First-principles data

Task: estimate the r2SCAN+rVV10 result for CsTl2PaI8 (P2/m).
Answer: formation energy from the elements -1.0 eV atom⁻¹

Q: What does r2SCAN+U give for Sr2U2O7 (Imma)?
A: The formation energy from the elements is -3.5 eV atom⁻¹.

Task: estimate the DFT-r2SCAN result for Mg6IrGa2 (P-62m).
Answer: formation energy from the elements -0.2 eV atom⁻¹

Q: What does DFT-r2SCAN give for La2Rh2In (Immm)?
A: The formation energy from the elements is -0.8 eV atom⁻¹.

Q: What does DFT-r2SCAN give for SrIrAl4 (Cmcm)?
A: The formation energy from the elements is -0.5 eV atom⁻¹.

Q: What does DFT-r2SCAN give for Ba2CuMoO6 (C2/m)?
A: The formation energy from the elements is -2.4 eV atom⁻¹.

Task: estimate the r2SCAN+rVV10 result for francium chloride (FrCl) (Pm-3m).
Answer: formation energy from the elements -2.3 eV atom⁻¹

Q: What does DFT-r2SCAN give for AgC2N5 (P21/c)?
A: The formation energy from the elements is 0.5 eV atom⁻¹.